Computed values

With LAK, we obtain for Si5C in C2/m a density of states within about 0.4 eV of the Fermi level of 0.055 states/eV per atom. With DFT (PBE), we obtain for MoTi2CN2 in P-6m2 a density of states within about 0.4 eV of the Fermi level of 0.564 states/eV per atom. Calculations on a neutral oxygen interstitial defect in Zr3CN in R-3 (supercell size: 30 atoms) with DFT (PBEsol) yield a density of states within about 0.4 eV of the Fermi level of 0.482 states/eV per atom. Calculations on an antimony substitutional on silicon in TaSi2 in P3112 (1 in every 18 substituted) with DFT (r2SCAN) yield a density of states within about 0.4 eV of the Fermi level of 0.289 states/eV per atom. With r2SCAN+D3(BJ)-ATM, we obtain for neutral gallium on the gold site in Ga3Al5Au4 in P-43m (supercell size: 24 atoms) a density of states within about 0.4 eV of the Fermi level of 0.273 states/eV per atom. Calculations on WN in P63mc with DFT (PBEsol) yield a density of states within about 0.4 eV of the Fermi level of 0.655 states/eV per atom. Calculations on a bromine substitutional on selenium in HfSeTe in P3m1 (1 in every 9 substituted) with PBE+D3(BJ) yield a density of states within about 0.4 eV of the Fermi level of 0.254 states/eV per atom. With DFT (r2SCAN), we obtain for an iron substitutional on nickel in NiO in I4/mmm (doped with 25% iron and biaxially strained by +2.4% in the (001) plane) (remark: not the ground state) a density of states within about 0.4 eV of the Fermi level of 0.356 states/eV per atom, a spin polarisation near the Fermi level of -99.89 %, a net spin moment of the cell of 9.999 μB and a largest spin moment on one atom of 3.800 μB. Calculations on CoFeReTi in P4mm with DFT-LDA yield a density of states within about 0.4 eV of the Fermi level of 1.325 states/eV per atom, a spin polarisation near the Fermi level of -22.74 % and a largest spin moment on one atom of 1.220 μB. With MS2, we obtain for δ-Pd2Al3 in P-3m1 a density of states within about 0.4 eV of the Fermi level of 0.246 states/eV per atom. With DFT (PBE), we obtain for Sn2CGe in R3m a density of states within about 0.4 eV of the Fermi level of 0.208 states/eV per atom. With DFT-LDA, we obtain for a zinc substitutional on nickel in NiSi in Pmmn (1 in every 16 substituted) a density of states within about 0.4 eV of the Fermi level of 0.330 states/eV per atom. Calculations on a zinc substitutional on gallium (site 1 of 3) in SnGa3 in Cm (1 in every 24 substituted) with DFT (r2SCAN) yield a density of states within about 0.4 eV of the Fermi level of 0.248 states/eV per atom. Calculations on Fe substituting for Mn (site 1 of 2) in Mn2CoNiP2 in P21/m (12.5% Fe) with DFT-LDA yield a density of states within about 0.4 eV of the Fermi level of 0.720 states/eV per atom, a spin polarisation near the Fermi level of -35.87 %, a net spin moment of the cell of 18.12 μB and a largest spin moment on one atom of 2.291 μB. With DFT (r2SCAN), we obtain for a copper substitutional on manganese in Ti2FeMnO6 in R3 (1 in every 4 substituted) a density of states within about 0.4 eV of the Fermi level of 0.212 states/eV per atom, a spin polarisation near the Fermi level of -90.49 %, a net spin moment of the cell of 2 μB and a largest spin moment on one atom of 3.765 μB. With DFT (r2SCAN), we obtain for neutral hafnium on the titanium site in TiHfN2 in Pmmn (supercell size: 32 atoms) a density of states within about 0.4 eV of the Fermi level of 0.335 states/eV per atom.